Simulation summary

| formula | space group | system | method | remark | result | experiment |
|---|---|---|---|---|---|---|
| Ba2SrMgS4 | P2/m | - | DFT (PBEsol) | - | hole mass (harmonic mean over directions) 0.509 m_e; shear modulus (Hill average) 27.08 GPa; Young's modulus (Hill average) 69.28 GPa; Poisson's ratio (Hill average) 0.279; longitudinal speed of sound in a polycrystal 4.699 km/s | - |
| Mg2YLu2In | P3m1, No. 156 | - | r²SCAN+D3(BJ)-ATM | - | density of states within about 0.4 eV of the Fermi level 0.691 states/eV per atom; energy of mixing from Mg2Y3In and Mg2Lu3In in the P-3m1 structure -1.398 meV/atom | - |
| CuNbVO6 | P1, No. 1 | - | vdW-DF-C09 | - | largest spin moment on one atom 0.530 μB | - |
| CsScCdBr6 | P312, No. 149 | same cell size and shape as CsScCdCl6 | r²SCAN+SOC | - | calculated smallest direct gap 3.372 eV | - |
| stannite-type CuMn2InSe4 | I-42m, No. 121 | -2.25% biaxial strain in (001), no Poisson relaxation | DFT-LDA | - | net magnetic moment 0.0 μB/atom | - |
| CaMgSe2 | Cmcm, No. 63 | - | DFT (PBEsol) | - | formation energy -1.6 eV/atom | - |
| MnFe2Pd | I4/mmm, No. 139 | - | r2SCAN meta-GGA | not the ground state | lowest optical phonon at the zone centre (negative if imaginary) 144.7 cm⁻¹ | - |
| CsAgLi2Sn2S4 | Cm, No. 8 | - | DFT (PBEsol) | doubtful | mean electron effective mass 0.82 m_e | - |
| half-Heusler ErPdBi | - | - | HSE06 hybrid DFT | - | volume 24 Å³/atom | - |
| SiGe7 | P3m1 | - | r2SCAN meta-GGA | - | density 4.968 g/cm³; mean distance to the nearest neighbour 2.430 Å; lattice constant a 3.980 Å; lattice constant c 13.07 Å; mean distance from the Si site to its 4 nearest neighbours 2.418 Å | - |
| MnNi7 | Fm-3m, No. 225 | (001) plane strained biaxially by -1.5% | MACE-MPA-0 (machine-learned potential) | - | energy relative to the unstrained cell 4.418 meV/atom; mean in-plane stress, positive in tension -4.406 GPa | - |
| MnSnAl | P42/mmc, No. 131 | same cell size and shape as MnGaAl | DFT (PBEsol) | - | mean distance to the nearest neighbour 2.475 Å; mean distance from the Sn site to its 6 nearest neighbours 2.523 Å | - |
| AgNi2Ga | P4/mmm, No. 123 | - | TM | doubtful | mean Fermi velocity 3.448 10⁵ m/s | - |
| Lu4O | Pm-3m, No. 221 | - | DFT (PBEsol) | doubtful | density of states within about 0.2 eV of the Fermi level 1.108 states/eV per atom | - |
| Ba2NiAgN | P4/mmm, No. 123 | - | r2SCAN meta-GGA | - | formation energy -0.4 eV/atom | - |
| Na2FeO2 | P-3m1, No. 164 | - | r2SCAN meta-GGA | not the ground state | volume 14 Å³/atom | - |
| SrZrNi2 | P4/mmm, No. 123 | - | PET-OMat-S (machine-learned potential) | without LO-TO splitting | highest zone-center phonon frequency 200 cm-1 | - |
| CuLuSe2 | P3m1, No. 156 | - | HSEsol | - | calculated smallest direct gap 1.573 eV | - |
| In2Te3 | I41md | - | HSE06 hybrid DFT | - | calculated band gap 1.9 eV | In2Te3 (sphalerite, F-43m): band gap 1.04 eV |
| Ag3Co3SeS5 | Cm, No. 8 | - | DFT-LDA | doubtful: it includes the strain energy of another functional's geometry | formation energy -0.4 eV/atom | - |
| ordered Mg0.2Zn0.8Se0.2Te0.8 | Imm2, No. 44 | same cell size and shape as CdZn4SeTe4 | DFT (PBEsol) | doubtful | static dielectric constant 11 | - |
| K3Ta2BiO9 | P-3m1, No. 164 | - | DFT (PBEsol) | doubtful | hole mass (harmonic mean over directions) 1.388 m_e | - |
| MgCdPbZnSe4 | I-4 | - | DFT (PBEsol) | - | volume 28 Å³/atom | - |
| Ca5B3O9F | Cm, No. 8 | uniaxial [010] strain of -0.75% | r2SCAN meta-GGA | - | lowest optical phonon at the zone centre (negative if imaginary) 32.92 cm⁻¹; mean electronic relative permittivity 2.790; long-wavelength refractive index (mean over directions) 1.670 | - |